hydroxylated α-cristobalite SiO2(101) (single silanols, 4.9 OH/nm²), band of the rock of CH3 bonded to Si (the highest in wavenumber of 3 such; 2 modes per cell) at the reacting site after the step O-H* + SiMe3(OEt) → O-SiMe2(OEt)* + CH4, simulation cell of 1.6 nm²
functional: r2SCAN+rVV10
remark: such values missed their lab check in r2SCAN+rVV10; the product may have lower forms
intensity-weighted band centre (harmonic): 838 cm⁻¹
harmonic wavenumber after deuteration (H → D): 726 cm⁻¹